r2SCANh predicts that KYIn2Cl6 (R3) has an atomic volume of 32.5 A^3/atom. DFT-PBEsol gives Pb2ZnSSe2 (Imm2) an atomic volume of 24.0 A^3/atom.